formula & symmetry & method & remark & calculated band gap [eV] \\
\hline
BeGa$_2$GeN$_4$ & I$\bar{4}$2m, tetragonal & r²SCAN & - & 3.00 \\
Ag$_2$GeTe$_4$Zn & I$\bar{4}$, tetragonal & HSE & - & 0.86 \\
AlO$_3$Sc & R3m, rhombohedral & DD-r2SCANH & - & 7.21 \\
KAl3SnP4 & R3m & HSE & - & 1.58 \\
CuSn2SbTe3Se & R3m & r²SCAN & - & 0.22 \\
Ag$_2$BaSnTe$_4$ & I222, orthorhombic & r2SCAN+rVV10 & without spin-orbit coupling & 0.00 \\
Ba$_2$CaIn$_2$O$_{12}$Sb$_2$Sr & P1, triclinic & HSE & - & 3.30 \\
NdTiNbO6 & Pna21 & r2SCANh & 4f levels left out & 4.36 \\